Crystal  Space group  Functional  Absorption of a small sphere in water (400 to 700 nm) [μm²/μm³]  Absorption of a small sphere in water (700 to 1350 nm) [μm²/μm³]
orthorhombic Nb3Mo2Rh  Cmmm  r2SCAN meta-GGA  9.7  2.3